First-principles data

GdRbTe<sub>4</sub> [P4/nbm], (100) surface, 6.8 Å film
functional: r2SCAN
largest spin moment on one atom: 6.808 μB